SiGe$_{9}$ in Imm2, #44
functional: PBE
atomic volume: 24 Å3/atom

Cd$_{2}$Co$_{2}$N in Cmmm, #65
functional: PBEsol
remark: not the ground state
atomic volume: 13 Å3/atom

Mo$_{2}$CrTi$_{3}$N$_{6}$ in P-6, #174, +0.75% biaxial strain in the (0001) plane
functional: RPBE
density of states within about 0.4 eV of the Fermi energy: 0.297 states/eV per atom
spin polarization near the Fermi level: 31.78 %
maximum spin magnetic moment on a single atom: 0.802 Bohr magnetons

Au$_{3}$InO$_{2}$ in Pmma, #51
functional: MACE-MPA-0 (machine-learned potential)
lowest Γ-point phonon frequency excluding acoustic modes (imaginary reported as negative): -39.73 1/cm

orthorhombic ZnSiN$_{2}$ in Pna2$_{1}$, #33, -3% uniaxial strain along [010]
functional: PBEsol
longest N–X distance (X = first-shell neighbor): 1.752 Å
average strain perpendicular to the loading direction: 0.778 %

Al$_{2}$B$_{2}$N$_{3}$P in Pmm2, #25
functional: rev-vdW-DF2
formation energy from the elements: -0.5 eV/atom

TaNb3As2P2 in Cm, +1.6% uniaxial strain along [100]
functional: PBE
atomic volume: 17 Å3/atom

cubic TiPbO$_{3}$, started as Pmmm
functional: PBEsol
formation energy from the elements: -2.4 eV/atom
experimental value: TiPbO3 (P4mm): formation enthalpy = -1195 kJ/mol (298 K)

Al$_{3}$As$_{2}$Sb in Cm, #8
functional: PET-OMAD-S (machine-learned potential)
atomic volume: 25 Å3/atom

wurtzite ZnTe in P63mc, -1.5% biaxial strain in the (0001) plane
functional: PET-MAD-S 1.6 (machine-learned potential)
strain energy per atom: 4.205 meV/atom
mean in-plane stress (negative in compression): -1.612 GPa

Cu$_{2}$Pt$_{2}$RhCo in Pmm2, #25
functional: PBE
density of states within about 0.2 eV of the Fermi energy: 1.154 states/eV per atom
spin polarization near the Fermi level: -35.64 %
maximum spin magnetic moment on a single atom: 1.901 Bohr magnetons

MoWTe$_{4}$ in Pmma, #51, +1% uniaxial strain along [001]
functional: rVV10
cell parameter a: 14.20 Å
length of lattice vector b: 3.591 Å
unit-cell parameter c: 6.297 Å
mass per unit volume: 8.170 g/cm³
average nearest-neighbor distance ⟨d$_{NN}$⟩: 2.767 Å
minimum distance from Mo to its nearest neighbors: 2.765 Å

ZnGe$_{3}$O$_{7}$ in C2, #5
functional: rigid-ion Morse (force field)
lowest Γ-point phonon frequency excluding acoustic modes (imaginary reported as negative): 26.66 1/cm

PbGeSi$_{14}$ in P-42m, #111
functional: PET-OMAD-S (machine-learned potential)
remark: without LO-TO splitting
highest Γ-point phonon frequency: 486 1/cm

LaPd2In in P63/mmc, at 4 GPa
functional: PBEsol
remark: doubtful: the average over energy may be far from the value at the Fermi level itself, and can even change the other way
density of states within about 0.2 eV of the Fermi energy: 0.512 states/eV per atom

In$_{2}$NiCo in P4/mmm, #123
functional: MACE-MPA-0 (machine-learned potential)
elastic stiffness coefficient c$_{44}$: 71.57 GPa
Voigt-Reuss-Hill Poisson ratio ν$_{VRH}$: 0.329
isotropic aggregate V$_{P}$: 4.468 km s⁻¹
isotropic aggregate V$_{S}$: 2.253 km s⁻¹
elastic Debye temperature θ$_{D}$: 302.0 K